Calculated properties

Calculations on MgInN (space group P-3m1, #164) with r2SCAN+rVV10 yield a width of the hyperbolic energy window of 1.24 eV, a chroma C* of 12, a lightness in CIE L*a*b* colour space of 79, a redness (a*) of 1, a yellowness (b*) of 12 and a minimum ħω_p over polarizations of 2.65 eV.
Calculations on KInCl<sub>2</sub> (space group Cmcm, #63) with r2SCAN+rVV10 yield a magnetization M of 0.0 μB per atom.
With DD-r2SCANH with spin-orbit coupling, we obtain for fergusonite yttrium niobate a bandgap difference (lowest direct − fundamental, DD-r2SCANH) of 0.16 eV.
Calculations on Mn<sub>3</sub>GeS<sub>4</sub> (space group Pm-3m, #221) with r2SCAN+rVV10 yield a magnetization M of 0.0 μB per atom.
Calculations on CaAl<sub>4</sub> (space group I4/mmm, #139) with phonons alone in r2SCAN, at 300 K yield an electron MFP at 300 K from r²SCAN of 9.2 nm.
Calculations on PbSnF4 (space group P2/c) with r2SCAN+rVV10 (remark: without LO-TO splitting) yield a highest Γ-point phonon frequency of 439 1/cm.
Calculations on Bi2GeTe4 (space group R-3m) with r2SCAN meta-GGA yield a clamped-ion dielectric permittivity ε(∞) of 29.46.
With r2SCAN+rVV10 with independent particles and HSE06's gap, we obtain for Hg<sub>4</sub>BrF (space group I4mm, #107) an independent-particle electronic dielectric constant of 8.35, a polarization-dependent absorption edge shift of 0.13 eV and a theoretical maximum solar cell efficiency for a film 500 nm thick of 24.3 %.